Computed values

DFT-r2SCAN predicts that Sr3Be2P2F4 (I4/mmm) has an energy above competing phases of 0 meV/atom.
DFT-HSE06 gives Sc2TeO6 (#149) a calculated band gap of 4.80 eV.